{"compound": "bare NiAl(110)", "system": "Cl atom (in C2H6ClSi; bonded to Si, and to Al of the surface) of reacted SiMe2Cl2 (split into C2H6ClSi (on Al and Ni) and Cl (on Al and Ni)), coverage 1.08 per nm²", "method": "RPBE ΔSCF on r2SCAN+rVV10 geometries", "remark": "not checked against measurements; other products may be lower", "core-level Cl 2p3/2 binding-energy shift (relative to Cl bonded to Si in gaseous SiMe2Cl2, after adding the adsorbate-free surface's work function) [eV]": -1.98}
{"compound": "a-InGaZnO₄ model prepared by cooling at 3 K/ps", "system": "In atom (bonded to 5 O at 2.09 to 2.23 Å), sample 1, generated by quenching, no defect introduced", "method": "HSE06 on r2SCAN geometries", "remark": "such values missed their lab check, which had only other elements; a learned potential made the glass", "indium-115 quadrupolar coupling C_Q [MHz]": 391}
{"compound": "tin vacancy in free-standing single-layer SnO", "method": "r2SCAN+rVV10 + spin-orbit coupling", "remark": "such values missed their lab check", "transition level ε(−1/−2) measured from the VBM [eV]": 1.74, "transition level ε(−1/−2) measured down from the CBM [eV]": 1.66, "CTL (-1/-2) w.r.t. vacuum [eV]": -4.12}
{"compound": "α-cristobalite SiO₂(101) with an initial single-silanol density of 4.9 nm⁻², following HF adsorption at 0.6 nm⁻²", "system": "periodic surface cell, 1.63 nm² in area", "method": "HSE06//r2SCAN+rVV10", "HOMO level of the slab relative to vacuum [eV]": -9.15, "slab E_C relative to the vacuum level [eV]": -1.50}
{"compound": "otherwise H-covered 4H-SiC(000-1) with bilayer steps", "system": "reaction NH2* → NH2(g) (desorption of a radical) at a surface Si atom at a step's edge, a neighbouring Si bears H, 2.62 nm² cell", "method": "r2SCAN+rVV10", "length of the Si-N bond before it breaks [Å]": 1.72}
{"compound": "Ni₂Al₃", "space_group": "#164", "system": "(022̄1) facet, outer planes as cut: Al2/Al/Ni/Ni at depths of 0.0/0.1/0.8/0.9 Å, axes: 4.0 × 4.0 × 4.9 Å", "method": "rev-vdW-DF2", "remark": "not checked against measurements", "electron work function [eV]": 4.48}
{"compound": "Cu", "space_group": "#225", "system": "[011]-oriented step edge on the (100) face, unreconstructed monolayer-high step modeled by a (7 1̄ 1) vicinal slab with 8.8 Å terraces, at the Cu site having 7 neighbors within a radius of 3.03 Å", "method": "DFT-PBEsol", "outward displacement from the bulk position normal to the vicinal surface [Å]": -0.13, "mean signed deviation of bond lengths from their bulk values [%]": -1.9, "occupied d-band center relative to the Fermi level [eV]": -2.42}
{"compound": "sinoite (Si₂N₂O)", "system": "Sn_Si, μ_tot(q = 0) = 0 μB, μ_tot(q = -1) = 1 μB", "method": "DFT-HSE06", "remark": "one charge is never the lowest (negative U); such values missed their lab check", "PL FWHM (0 K, hole capture, initial charge -1) [eV]": 0.61}
{"compound": "free-standing (001) slab of polar orthorhombic (Pca21) HfO₂ with 8 cation layers", "system": "polar axis c, each side gains 2 H₂O for every 26 Å² cell, face names follow the film's polarization when cut", "method": "PBEsol on r2SCAN+rVV10 geometries", "remark": "not checked against measurements; the film left that phase as it relaxed, and what it became depends on the search", "surface excess energy per unit area relative to the parent crystal and gaseous H₂O at 0 K, averaged over both sides [J/m²]": -0.252, "energy above the monoclinic bulk (space group P21/c), with H₂O referenced to the free molecule at 0 K [meV per cation]": 8.4}
{"compound": "an adlayer of SiCl on Si-terminated C49-TiSi2(021) (axes a < c < b)", "system": "1.36 nm² cell", "method": "RPBE//rev-vdW-DF2", "remark": "not checked against measurements; the surface itself rearranges", "adlayer energy of formation normalized per adsorbate, 5.2 adsorbates per nm², reference gases SiH₄, HCl and H₂ [eV]": -0.80, "adlayer energy of formation normalized per adsorbate, 8.1 adsorbates per nm², reference gases SiH₄, HCl and H₂ [eV]": -0.57}
{"compound": "clean TiN(100)", "system": "reaction BuSH → SBu* + H* (by S-H scission, with the H going to the surface's N; BuSH = butanethiol), 1.16 nm² of surface per supercell", "method": "optB88-vdW//r2SCAN+rVV10", "remark": "r2SCAN+rVV10 missed its lab check on barriers", "activation energy E_a referenced to the adsorbed state [eV]": 0.36, "transition-state energy referenced to the reactants at infinite separation [eV]": -0.71}
{"compound": "bare W(110)", "system": "reaction Hthd → C11H19O2* + H* (in which further bonds part too; Hthd = 2,2,6,6-tetramethyl-3,5-heptanedione (enol)), 1.48 nm² cell, gas at 10 Pa", "method": "transition-state theory on rev-vdW-DF2//r2SCAN+rVV10", "remark": "this method missed its lab check on sticking probabilities; other bonds change too", "base-10 logarithm of the reverse rate coefficient in s⁻¹ at 250 °C": 3.2}
{"compound": "trigonally bonded (sp²) a-BN", "system": "reaction B-N + H2 → B-H + H-N of one molecule with one B-N bond, bond selected as typical, B–N distance 1.44 Å, first shell of 3 N for the attacked B and 3 B for the leaving N, B–N–B angles involving the bond 110°, 119°", "method": "transition-state theory on r2SCAN+rVV10", "remark": "not checked against measurements; the glass is a bond-switching model; other bonds change too; no tunnelling or back reaction", "log10 prefactor (s⁻¹, incl. ZPE term, 900 °C)": 10.8}
{"compound": "the reaction Al(CH3CH(CH3)O)(CH3)2* → Al(CH3CH(CH3)O)(CH3)* + CH3* on Al-terminated γ-TiAl(110)", "method": "r2SCAN+rVV10//rev-vdW-DF2", "remark": "this method puts whole depositions too far uphill; the slab's lower magnetic state isn't used", "reaction energy for separately adsorbed reactants and products [eV]": 0.13}
{"compound": "hydrogen interstitial (H_i) in amorphous In₂O₃", "system": "180-atom model no. 2", "method": "HISS + transition-state theory with r2SCAN prefactors", "remark": "a learned potential made the glass; the activation energy is too high, to judge by measurements", "log₁₀ D_q (cm² s⁻¹), q = +1, at 100 °C": -18.5, "log₁₀ D_q (cm² s⁻¹), q = +1, at 200 °C": -14.9, "log₁₀ D_q (cm² s⁻¹), q = +1, at 300 °C": -12.6, "log₁₀ D_q (cm² s⁻¹), q = +1, at 400 °C": -11.0}
{"compound": "uncovered (0001) face of ruthenium", "system": "O atom (bonded to 3 Ru of the surface; one of 2 alike) of reacted RuO4 (split into O2Ru (on Ru) and 2 × O (on Ru)), adsorbate coverage of 0.99 per nm²", "method": "PBEsol ΔSCF on r2SCAN+rVV10 geometries", "remark": "not checked against measurements; other products may be lower", "O 1s core-electron binding energy shift (ΔCEBE) relative to O bound to Ru in an isolated RuO₄ molecule once the adsorbate-free substrate's work function is added [eV]": -3.69}
{"compound": "trivalent Si center back-bonded to two Si atoms and one O atom near the Si(001)/Al₂O₃ interface", "system": "0.6 Å into the Si from interface 1, the upper (001) face of Si against Al2O3, total charge 0, reaction: Si-H + HF → Si-F + H2", "method": "DFT-r2SCAN", "remark": "one path at one site in one model; only H's modes are counted; not checked against measurements", "ΔZPE of the forward barrier for H [eV]": -0.095, "forward-barrier shift from zero-point motion with deuterium [eV]": -0.067, "zero-point contribution to the barrier of the back reaction with hydrogen [eV]": -0.015, "zero-point energy correction to the reverse barrier for deuterium [eV]": -0.011, "ΔZPE of reaction for H [eV]": -0.080, "ZPE(final state) − ZPE(initial state), D isotope [eV]": -0.057}
{"compound": "gaseous Ir(C5Me5)(C2H4)⁺", "system": "doublet, cation of: (ethylene)(pentamethylcyclopentadienyl)iridium", "method": "ωB97X-D3(BJ)", "Ir partial atomic charge (Hirshfeld) [e]": 0.27, "Hirshfeld charge on the pentamethylcyclopentadienyl ligand [e]": 0.62, "Hirshfeld partial charge on the coordinated ethylene [e]": 0.11, "unpaired spin population on iridium from Hirshfeld analysis": 0.60, "Hirshfeld spin population on the pentamethylcyclopentadienyl ligand": 0.24, "Hirshfeld spin population on the ethylene ligand": 0.15}
{"compound": "aqueous-phase ligand exchange [Cu(H₂O)₄]⁺ + C₃H₆NO₂⁻ → [Cu(C₃H₆NO₂)(H₂O)] + 3 H₂O", "system": "ligand, in any protonation state: L-alaninate", "method": "DLPNO-CCSD(T)/CBS//B3LYP-D4 plus ωB97M-V/SMD solvation with no outer waters", "remark": "the same calculation in ωB97M-V/SMD missed its lab check; the method's mean absolute error on like measurements is 9.5 log units", "common logarithm of the equilibrium binding constant at 25 °C": 15.3}
{"compound": "Ta-substituted 2H-WSe₂ (P63/mmc, 3.12% of W replaced, N_Ta = 5.0×10²⁰ cm⁻³)", "system": "bulk layered material, ordered neutral dopants, lattice constants fixed at pristine r2SCAN+rVV10 values, SOC neglected", "method": "TASK on r2SCAN+rVV10 geometries", "remark": "not checked against measurements; the sampled k-points may miss some valleys", "VBM position above E_F in the charged, jellium-compensated undoped cell with the same hole count [eV]": 0.265}
{"compound": "bare α-Al2O3(0001)", "system": "surface O atom (bonded to 2 Al, and to Si of the adsorbate; 0.2 Å above the adsorbate-free surface's top heavy atom) beside reacted SiH3(NiPr2) (split into C6H16NSi (on Al and O) and H (on Al)), coverage 0.73 per nm²", "method": "r2SCAN on r2SCAN+rVV10 geometries", "remark": "other products may be lower", "Bader atomic charge q(O) in the electronic ground state [e]": -1.67, "q_Bader(O) with the core hole (hole charge included) [e]": -0.97}
{"compound": "WNiP₂", "space_group": "#194", "system": "DFT-r2SCAN optimised crystal structure", "method": "LAK", "v_F (Fermi-surface average) [×10⁵ m/s]": 5.18}
{"compound": "aqueous conversion of [Ti(HPO4)(OH)3(H2O)2]⁻ (octahedral, singlet, ligand bound by 1 phosphoryl O, protonated at phosphoryl O) to [Ti(HPO4)(OH)3(H2O)]⁻ (octahedral, singlet, ligand bound by 2 phosphoryl O, protonated at phosphoryl O)", "system": "balanced by liquid water; ligand, in any protonation state: phosphate", "method": "ωB97M-V/SMD//B3LYP-D4 with 12 explicit outer waters and a learned potential's vibrations", "remark": "not checked against measurements; unsure by about 10 kJ/mol", "change in standard Gibbs free energy at 25 °C [kJ mol⁻¹]": 13.0}
{"compound": "Cl substituting for Si at the coincidence interface of tetragonal MoSi2(110) with Si-terminated 3C-SiC(111)", "system": "one solute atom per 0.71 nm², with SiC strained -2% and -2.3% to fit a 4:9 surface-cell match at 0.1° rotation", "method": "RPBE", "remark": "the same calculation in r2SCAN missed its lab check; an idealized interface, with no sites tried inside the SiC; includes a transfer of charge that parted faces wouldn't have", "Rice-Wang ΔW_sep per solute, solute retained on the cleaved SiC surface (< 0 embrittling) [eV]": -2.86}